First-principles data

Crystal  Space group  Method  Shear modulus [GPa]  Young's modulus [GPa]
Cu8Cd3ZrSn4Te8Se8  #44  r2SCAN+rVV10  15  40
NiIr8  #139  DFT-r2SCAN  205  516